DFT results

Task: estimate the RPBE result for CH₂ on NH-covered TiN(111) (θ = 1 ML NH, next-layer N sites) (coverage 1.08 per nm², reacted: CH3 (with H from the surface, on N)) (remark: not checked against measurements; an idealized termination; other products may be lower).
Answer: energy of reactive adsorption from the gas phase, negative for exothermic adsorption -3.87 eV

Q: What does HSE06 on r²SCAN geometries give for an In atom (bonded to 6 O; to 5 O without the defect; 3.59 Å from the defect) at an O vacancy (charge +2; the missing O was bonded to 2 In, 1 Ga and 1 Zn; nearest metals In at 2.1 Å, Ga at 2.2 Å, Zn at 2.5 Å, Zn at 3.6 Å and In at 3.6 Å) in a-InGaZnO (In:Ga:Zn = 1:3:2) (remark: such values missed their lab check, which had only other elements; a learned potential made the glass)?
A: The C_Q (e²qQ/h) of ¹¹⁵In is -321 MHz.

Q: What does DD-PBE0 on r²SCAN geometries give for interstitial V in amorphous SiO₂ (energetically preferred site of each cell, arithmetic mean over cells) (remark: not checked against measurements; a learned potential made the glass)?
A: The (+3/+2) CTL above the VBM is 2.12 eV, the (+2/+1) CTL above the VBM is 6.06 eV and the (+1/0) CTL above the VBM is 6.86 eV.

Task: estimate the LAK + Landauer transport result for the Al-rich antiphase boundary on (1 0 0) with displacement vector 1/2[1 -1 1] in CsCl-type NiAl (remark: the same calculation in r2SCAN missed its lab check on pure metals' clean boundaries).
Answer: resistance–area product (RA) 0.590 fΩ m², electron reflection coefficient R (mean) 36.6 % and Landauer–Büttiker conductance per unit area 0.6208 ×10¹⁵ S/m²

Q: What does r²SCAN+rVV10//rev-vdW-DF2 give for the elementary step MoO₂(CH₃)Cl* + * → MoO₂Cl* + CH₃* on Mo(321) (remark: this method puts whole depositions too far uphill)?
A: The reaction energy with each species adsorbed separately is -0.61 eV.

Q: What does harmonic transition-state theory on r²SCAN+rVV10//rev-vdW-DF2 give for the reaction CpH* → (Cp)* + H* on Si-terminated hexagonal MoSi2(10-11) (remark: the same calculation in rev-vdW-DF2 missed its lab check on barriers)?
A: The 200 °C forward rate constant, log10(k/s⁻¹) is 4.1, the 300 °C forward rate constant, log10(k/s⁻¹) is 5.6, the 400 °C forward rate constant, log10(k/s⁻¹) is 6.8, the log10 of the site-normalized backward rate constant in s⁻¹ at unit coverages, 300 °C is 6.1 and the reactive sticking coefficient at 300 °C (log10) is -0.1.

Q: What does r²SCAN+rVV10 give for Mn-doped polar orthorhombic HfO₂ (Pca2₁) with Mn on 9.38% of cation sites and charge-compensating vacancies on 4.69% of O sites (mechanically free, single Hf₂₉Mn₃O₆₁ SQS, monodomain, long axis as 1, polarization as 3, sign of P taken from the fluorite reference) (remark: not checked against measurements; the polar phase is strongly distorted)?
A: The C44 is 69 GPa, the C55 is 52 GPa and the C66 is 74 GPa.

Q: What does RPBE//r²SCAN+rVV10 give for the reaction SiHCl3(g) → SiCl3* + H* (dissociative adsorption) at two bonded surface atoms (bare Ge and bare Ge) on otherwise H-covered Ge(110) (1.36 nm² cell) (remark: r2SCAN+rVV10 missed its lab check on barriers)?
A: The activation energy from the adsorbed state is 1.01 eV, the saddle-point energy relative to the separated reactants is 1.31 eV, the activation energy for the back reaction is 1.76 eV and the overall reaction barrier, maximum energy rise from any state to a subsequent state is 1.31 eV.

Task: estimate the LAK ΔSCF on r²SCAN geometries result for a Ti atom (bonded to 1 C at 1.87 Å and 5 N at 2.11 to 2.35 Å; bonded to the added C; in the electrode's outer plane against the amorphous HfO2) at C on O's site (2.1 Å into the amorphous HfO2 from the electrode's outer plane) in a stack of a-HfO₂ and a-SiO₂ between two TiN(001) electrodes (+1.7 O/nm²) (remark: atoms' shifts narrowly missed their lab check; one small model of the interface; includes a wider rearrangement of the stack).
Answer: ΔE_B(Ti 2p) relative to the same atom in the defect-free system -0.25 eV

Q: What does HSE06-D3(BJ)//r²SCAN+rVV10 give for the reaction Ru(EtCp)* + H2 → RuH(EtCp)* + H* (with that H on an atom that held the fragment) on amorphous SiO2 with 4.1 OH per nm², carrying the product of O-H* + Ru(EtCp)(dmpd) → O-Ru(EtCp)* + Hdmpd (surface cell area 1.45 nm²) (remark: not checked against measurements; one patch of a glass that a learned potential made; the precursor's own reaction is doubtful; the product is barely a minimum; the reference surface isn't in its lowest form; the reference surface relaxed to a lower form; the slab has a lower form)?
A: The reaction energy with the products still adsorbed, referenced to the separated reactants is 0.38 eV.

Task: estimate the B2GP-PLYP-D3(BJ)//ωB97X-D3(BJ) result for the gas-phase dissociation Mo(O)Me → MoMe + O (remark: not checked against measurements).
Answer: energy required to break the bond at T = 0 K 6.23 eV

Q: What does scalar-relativistic r²SCAN give for a neutral Mg atom interacting with a neutral Ta atom in vacuum (for the lowest state found, signed by the polarity of the tantalum end)?
A: The dipole at 0.6 Å internuclear separation is 2.66 D, the dipole at 0.7 Å internuclear separation is 1.99 D, the dipole at 0.8 Å internuclear separation is 2.16 D, the dipole at 0.9 Å internuclear separation is 2.03 D, the dipole at 1 Å internuclear separation is 1.00 D and the dipole at 1.1 Å internuclear separation is 1.68 D.

Task: estimate the HSE06 on r²SCAN+rVV10 geometries result for Sc-doped, O-deficient tetragonal HfO₂ (P42/nmc) with Sc on 6.25% of cation sites and compensating vacancies on 1.56% of O sites (ε_xx = ε_yy = -3% referred to the polar phase's (001) plane, this phase's own lowest-energy orientation, one SQS realization, Hf₃₀Sc₂O₆₃) (remark: not checked against measurements).
Answer: top of the occupied states relative to that of the polar orthorhombic Pca2_1 film, anion-aligned -0.08 eV and ΔE_C relative to the polar Pca21 film (aligned at the anions) 0.60 eV

Q: What does r²SCAN+rVV10 give for AlMe2Cl adsorbed on GaN(0001), with three F for every four top Ga atoms (intact molecule, surface coverage 0.95 nm^-2) (remark: the slab has an unscreened polarization field; at best metastable, as a reacted form is lower in r2SCAN+rVV10; a bond of the surface opens)?
A: The closest bonding distance of adsorbate Cl to surface Ga is 2.31 Å, the closest bonding distance of adsorbate C to surface Ga is 2.03 Å, the closest bonding distance of adsorbate Al to surface F is 1.74 Å, the maximum change in Al–C bond length upon adsorption is 0.135 Å, the maximum change in Al–Cl bond length upon adsorption is 0.135 Å and the maximum change in C–H bond length upon adsorption is 0.015 Å.

Task: estimate the DFT (r2SCAN) result for a Ga atom (bonded to 4 O; 3.75 Å from the defect) at an O vacancy holding one H (charge -1; as H on metal; the missing O was bonded to 2 In and 2 Zn; nearest metals In at 2.1 Å, Zn at 2.2 Å, Zn at 2.3 Å, In at 2.4 Å and In at 2.8 Å) in a-InGaZnO (In:Ga:Zn = 4:2:3) (remark: such values missed their lab check; a learned potential made the glass; it may ionize in a larger cell; metals trap two of the electrons, and in HSE06 such forms are almost never as stable as charge +1).
Answer: gallium-71 quadrupolar coupling C_Q -18.8 MHz and EFG asymmetry parameter η 0.72

Q: What does HSE06 (relaxed in HSE06) give for nitrogen substituting for oxygen in amorphous InGaZnO₄ generated with a cooling rate of 270 K/ps (oxygen site, nearest neighbors in the defect-free cell: Ga 1.84 Å, Zn 2.05 Å, In 2.14 Å, Zn 2.18 Å) (remark: a learned potential made the glass; not checked against measurements, and a related check on crystals missed; one site in one model)?
A: The defect correlation energy U_eff is 0.21 eV.

Task: estimate the ωB97M-V//ωB97X-D3(BJ) result for the gas-phase dissociation NbI4⁺ → NbI3 + I⁺ (remark: not checked against measurements; includes a large, rough spin-orbit shift; unsure, as CCSD(T) disagrees).
Answer: ΔE_diss(0 K) 5.50 eV

Q: What does rev-vdW-DF2//r²SCAN+rVV10 give for EtSH adsorbed on bare monoclinic HfO2(001) (intact molecule, surface coverage 0.95 nm^-2) (remark: not checked against measurements; the surface is metastable, as it has a lower form; at best metastable, as a reacted form is lower in r2SCAN+rVV10)?
A: The ΔE_ads (negative means binding) is -1.11 eV.

Q: What does RPBE on rescaled r²SCAN geometries give for H trapped at a vacancy of N in TaN (space group P-6m2) (H next to 6 Ta and 2 N) (remark: not checked against measurements)?
A: The ZPE-uncorrected E_bind(H_i–vacancy) with attraction taken as positive is 0.50 eV and the energy released when the vacancy captures an interstitial H atom (positive if exothermic, with r²SCAN zero-point correction) is 0.71 eV.

Q: What does DD-RSH-CAM give for chromium substituting for yttrium in yttrium aluminum nitride YAl₃N₄ (space group Cm) (atomically ordered alloy) (remark: less sure for a partly filled d or f shell; a charge may not be stable; this method missed its lab check)?
A: The (+2/+1) CTL above the VBM is 0.29 eV and the (+2/+1) CTL below the CBM is 3.98 eV.

Q: What does ωB97M(2)//PBE0-D3(BJ) give for the gas-phase reaction PhMe → cyclo[C(CH2)CHCHCHCHCH] + H?
A: The ΔH_r(T = 298 K) is 379.8 kJ mol⁻¹.

Q: What does PBEsol ΔSCF on r²SCAN+rVV10 geometries give for a Zr atom (in C6H18N3Zr; bonded to 3 N, and to Si of the surface) of the adsorbed product of the step Si-H* + Zr(NMe2)4 → Si-Zr(NMe2)3* + HNMe2 on dimerized Si(100) (2×1) with a monolayer of H, one on each dimer atom (coverage = 0.85/nm2) (remark: its lab check passed, but had no case like this; its calibration, in a metal, may not carry over; the product may have lower forms; less sure for a transition metal in a compound)?
A: The Zr 3d5/2 XPS binding energy referred to the vacuum level of the surface before adsorption and calibrated to a single measured peak is 184.84 eV.

Q: What does transition-state theory on rev-vdW-DF2//r²SCAN+rVV10 give for tricarbonyl(cycloheptatriene)molybdenum adsorbed on a full inhibitor layer of trimethoxy(propyl)silane (bound by Si(nPr)(OMe)3 → SiC5H13O2* + CH2O* + ½ H2; 2.0 per nm²), less one molecule per cell, on bare (110) face of tungsten (surface cell area 1.48 nm²) (remark: not checked against measurements; the adsorbed molecule has taken so much charge that it has all but reacted; the reference layer relaxed to a lower form; with estimated vibrations)?
A: The activation energy for molecular desorption from the Arrhenius equation at 250 °C is 5.19 eV, the log10 of the rate coefficient for molecular desorption in s⁻¹ at 150 °C is -40.2, the log10 of the rate coefficient for molecular desorption in s⁻¹ at 250 °C is -28.4 and the log10 of the rate coefficient for molecular desorption in s⁻¹ at 350 °C is -20.4.

Q: What does r²SCAN-D4/SMD//B3LYP-D4 with 12 explicit outer waters give for the formation of [Hg(NH₃)₆]²⁺ from [Hg(NH₃)₅]²⁺ and NH₃ in water (remark: the same calculation in ωB97M-V/SMD missed its lab check; the method's mean absolute error on like measurements is 1.9 log units)?
A: The lg K for complex formation at 25 °C is -1.9.